Compound  Symmetry  Method  Remark  Formation energy [eV/atom]
Ru3Ni5Ge2Si2  P3m1, no. 156  GGA-PBE  doubtful: it includes the strain energy of another functional's geometry  -0.28